DFT results

1. (Y, Al) co-substituted perovskite SrTiO3 (2 Y on Sr sites and 2 Al on Ti sites per 8 formula units), one quasi-random structure, cell and atomic positions fully optimized: r²SCAN+rVV10 (remark: not checked against measurements) total energy minus the combined energy of 0.75 SrTiO3 and 0.25 YAlO3, each in the perovskite structure 164.6 meV per formula unit